First-principles data

With HISS, we obtain for a near-interface Si dangling bond backed by three N, Si₃N₄ on the polar faces of Al₀.₂₅Ga₀.₇₅N (1.0 Å into the amorphous Si3N4 from interface 2, the N face, (000-1), of Al0.25Ga0.75N against Si3N4, total charge +1, reaction: Si-H + H on an anion → bare Si + H2) (remark: one path at one site in one model; the bonds that change differ from those named; the end is hardly a minimum; not checked against measurements) a final-state energy relative to the isolated neutral dangling bond, gas-phase H₂ and a hole at the Al₀.₂₅Ga₀.₇₅N VBM of -3.17 eV.